At the r2SCAN+rVV10 level, a gain peak (mostly the bend of OH bonded to Si) in the infrared difference spectrum (after less before, reacting groups only, field normal to the surface, 20 cm-1 line width) of the step O-HfCl3* + NH3 → O-HfCl2(NH2)* + HCl (earlier: HfCl4 binds at O-H and loses Cl as HCl) on hydroxylated α-cristobalite SiO2(101) (single silanols, 4.9 OH/nm²) (simulation cell of 1.6 nm²) (remark: such values missed their lab check in r2SCAN+rVV10; the product may have lower forms) shows a harmonic frequency of 1153 cm⁻¹.
At the r2SCAN level, a single N-for-O substitution in an amorphous oxide with cation composition In:Ga:Zn = 4:1:1 (defect of charge 0, nitrogen–indium bonds 2.09, 2.13 and 2.15 Å long) (remark: a learned potential made the glass) shows a Bader charge q_Bader of that N of -1.08 e.
According to vdW-DF2, ZnEt2 adsorbed on bare NiSi(010), in the setting Pnma, whose b is the shortest axis (coverage 0.44 per nm², reacted: split into ZnC2H5 (on Ni and Si) and C2H5 (on Si), 1 Zn-C bond opened) (remark: not checked against measurements; the thin slab distorts; the surface is metastable, as it has a lower form; other products may be lower) has a reactive adsorption energy from the gas (negative if exothermic) of -1.85 eV.
According to HSE06, W-substitutional Se in freestanding ML 2H-WSe2 has a stable charge state at midgap Fermi level of 0.00 e, a highest thermodynamically stable charge state of 1 e and a minimum stable charge state of -1 e.